DFT results

BaAl2HfO6 (space group P4/mmm); MS2 (remark: doubtful: it includes the strain energy of another functional's geometry); formation energy from the elements -3.05 eV per atom